Calculated properties

Compound & Symmetry & Theory & Result \\
\hline
orthorhombic YAuSnTe$_3$ & Cmcm, #63 & r²SCAN+rVV10 & occupation n_4d per Y atom 2.0; occupation n_5d per Au atom 9.7; E$_F$-referenced center of mass of the occupied Au 5d partial DOS -4.60 eV; occupation n_5s per Sn atom 1.9; E$_F$-referenced center of mass of the occupied Sn 5s partial DOS -6.59 eV; occupation n_5p per Sn atom 1.8 \\
hexagonal La$_3$Pt$_2$AuIn$_3$ & P$\bar{6}$2m, #189 & r²SCAN & occupation n_5d per Au atom 9.5; E$_F$-referenced center of mass of the occupied Au 5d partial DOS -5.04 eV; occupation n_5s per In atom 1.2; E$_F$-referenced center of mass of the occupied In 5s partial DOS -5.51 eV; occupation n_5p per In atom 2.1; E$_F$-referenced center of mass of the occupied In 5p partial DOS -2.34 eV \\
hexagonal Ti$_6$GaSb$_2$ & P$\bar{6}$2m, #189 & r²SCAN & occupation n_5s per Sb atom 1.5; E$_F$-referenced center of mass of the occupied Sb 5s partial DOS -10.43 eV; occupation n_5p per Sb atom 3.8; E$_F$-referenced center of mass of the occupied Sb 5p partial DOS -3.76 eV \\
hexagonal iron arsenide & P6$_3$/mmc, #194 & r²SCAN & occupation n_3d per Fe atom 6.7; E$_F$-referenced center of mass of the occupied Fe 3d partial DOS -2.90 eV; occupation n_4s per As atom 1.7; E$_F$-referenced center of mass of the occupied As 4s partial DOS -11.78 eV; occupation n_4p per As atom 3.7; E$_F$-referenced center of mass of the occupied As 4p partial DOS -4.13 eV \\
tetragonal Sr$_2$Ni$_3$ZnGe$_4$ & P$\bar{4}$m2, #115 & r²SCAN & occupation n_3d per Ni atom 8.9; E$_F$-referenced center of mass of the occupied Ni 3d partial DOS -1.82 eV; occupation n_3d per Zn atom 9.9; E$_F$-referenced center of mass of the occupied Zn 3d partial DOS -7.51 eV; occupation n_4s per Ge atom 1.6; E$_F$-referenced center of mass of the occupied Ge 4s partial DOS -8.66 eV \\
monoclinic Sr$_2$TaNiS$_5$ & P2$_1$, #4 & r²SCAN & occupation n_3d per Ni atom 8.6; centre of gravity of the occupied Ni 3d states with respect to the top of the valence band -2.19 eV; occupation n_5d per Ta atom 3.6; occupation n_3p per S atom 4.9; centre of gravity of the occupied S 3p states with respect to the top of the valence band -3.00 eV \\
orthorhombic Au$_3$NbTe$_2$Se$_2$ & Cmm2, #35 & r²SCAN+rVV10 & occupation n_5d per Au atom 9.6; centre of gravity of the occupied Au 5d states with respect to the top of the valence band -4.43 eV; occupation n_4d per Nb atom 4.2; centre of gravity of the occupied Nb 4d states with respect to the top of the valence band -3.03 eV; occupation n_5s per Te atom 1.8; centre of gravity of the occupied Te 5s states with respect to the top of the valence band -11.69 eV \\
tetragonal NbFePt$_6$ & P4/mmm, #123 & r²SCAN & occupation n_4d per Nb atom 4.1; E$_F$-referenced center of mass of the occupied Nb 4d partial DOS -4.12 eV; occupation n_3d per Fe atom 6.4; E$_F$-referenced center of mass of the occupied Fe 3d partial DOS -4.25 eV; occupation n_5d per Pt atom 9.0; E$_F$-referenced center of mass of the occupied Pt 5d partial DOS -3.94 eV \\
trigonal Ta$_3$Te$_2$Se$_4$ & P3m1, #156 & r²SCAN+rVV10 & occupation n_4p per Se atom 4.4; E$_F$-referenced center of mass of the occupied Se 4p partial DOS -3.21 eV \\
trigonal Ba$_2$FeTiO$_6$ & P3m1, #156 & r²SCAN+U & occupation n_2p per O atom 5.1; E$_F$-referenced center of mass of the occupied O 2p partial DOS -2.64 eV \\
TcO(SO4) & C2/c & r²SCAN & occupation n_4d per Tc atom 4.7; centre of gravity of the occupied Tc 4d states with respect to the top of the valence band -3.87 eV; occupation n_3p per S atom 1.2; centre of gravity of the occupied S 3p states with respect to the top of the valence band -9.08 eV; occupation n_2p per O atom 4.7; centre of gravity of the occupied O 2p states with respect to the top of the valence band -5.39 eV \\
triclinic CuC$_3$N$_3$H$_4$Cl & P$\bar{1}$, #2 & r²SCAN+rVV10 & occupation n_1s per H atom 0.6; centre of gravity of the occupied H 1s states with respect to the top of the valence band -7.71 eV; occupation n_3p per Cl atom 5.7; centre of gravity of the occupied Cl 3p states with respect to the top of the valence band -3.58 eV \\